First-principles data

- ordered AlP0.5Sb0.5 [R3m], (11-20) surface, 8.2 Å thick film: r2SCAN (remark: doubtful: it includes the strain energy of another functional's geometry) surface energy 0.6 J/m2
- RhCu2 [I4/mmm], (001) surface, 10.9 Å film: PBE work function 4.5 eV
- Cu3Au-type Ni3Mn, (111) surface, 8.1 Å thick film: PBE work function 4.8 eV
- Co3Fe [Pm-3m], (111) surface, 4.0 Å thick film: LDA magnetic moment 1.9 μB/atom
- TiNbO4 [I-4m2], (100) surface, 7.9 Å thick film: PBE mean distance to the nearest neighbour 1.887 Å, distance between the film's outermost nuclei 6.249 Å, shortest distance between two atoms 1.810 Å
- ordered TaAs0.5P0.5 [Imm2], (010) surface, 8.4 Å thick film: optB88-vdW computed band gap 0.0 eV
- BeZn2S3 [P3m1], In_Zn defect (site 2 of 2), 12.5% In substitution: r2SCAN lattice constant a 3.713 Å, lattice constant c 9.308 Å, mean distance from the doped site to its 4 nearest neighbours 2.570 Å, change in volume per atom 3.782 %
- Hf2ZrTa3N6 [P3m1], Hf_Ta (q = 0) defect (site 1 of 3), pure-element reservoirs, 48-atom supercell: r2SCAN (remark: doubtful) formation energy -1.1 eV
- Ga2AlAs2Sb [I-4m2]: PBE (remark: doubtful: the gap is so narrow that the bands may be inverted) hole mass (harmonic mean over directions) 0.058 m_e
- rhombohedral BN, isolated sheet, 2 monolayers: HSE06@PBE (remark: doubtful) ionization potential 6.6 eV
- NbWS3Se [C2/m]: rev-vdW-DF2 (remark: doubtful) density of states within about 0.4 eV of the Fermi level 0.466 states/eV per atom
- HfTaC2 [R-3m], V_C (q = 0) defect (next to 6 Hf), cell size N_atoms = 32: SCAN density of states within about 0.4 eV of the Fermi level 0.259 states/eV per atom
- GaSb [P3m1], Si substituting for Ga, 1 in 18: PBEsol (remark: doubtful) substitution energy 1.0 eV
- Ti2N2ClBr [R3m], sheet, 3 layers: LDA cleavage energy 0.2 J/m2
- ScAgGe [P31m], neutral Ag interstitial, 27-atom cell: PBEsol density of states within about 0.4 eV of the Fermi level 0.357 states/eV per atom
- MgAl2N2 [R-3m], (11-20) surface, 6.1 Å thick film: HSE06 computed smallest direct gap 1.682 eV